DFT results

compound; space group; case; functional; remark; result
triclinic HfZrMo2O10; #2; -; r²SCAN; -; heat of formation -2.72 eV per atom
monoclinic C4H7BrAtNS2; #9; -; PET-MAD-S 1.6 (machine-learned potential); -; volume per atom 15.3 Å³/atom
monoclinic C20H18; #5; -; r2SCAN+D3(BJ); -; frequency of the lowest Γ-point optical mode (negative values denote imaginary frequencies) 48.62 cm⁻¹
W3Sn; Pm-3n; -; SG4; -; volume per atom 16.5 Å³/atom
cubic Sc6LuGaO; #216; -; SevenNet-0 (machine-learned potential); -; heat of formation -0.71 eV per atom
tetragonal CaAg2Si2; #139; -; rVV10; -; density of states within about 0.2 eV of the Fermi energy 0.282 states/eV per atom
orthorhombic La2NiSn; #62; -; HSE; -; density of states within about 0.4 eV of the Fermi energy 0.527 states/eV per atom
triclinic PdS6Br2; #2; -; LDA; -; m_h* (harmonic average over directions) 1.208 mₑ
tetragonal NiMo5Ir2; #115; on the lattice of TiMo5Ir2; r²SCAN; -; "⟨d_NN⟩ 2.522 Å; average Ni-site bond length (14 nearest neighbors) 2.871 Å"
monoclinic ordered PdSe0.5S1.5; #4; -; HSE; doubtful; calculated band gap E_g 0.80 eV
cubic TaRu4Au; #216; -; TM; -; density of states within about 0.2 eV of the Fermi energy 1.396 states/eV per atom
cubic Co7Cu; #225; -; MACE-MPA-0 (machine-learned potential); -; heat of formation 0.07 eV per atom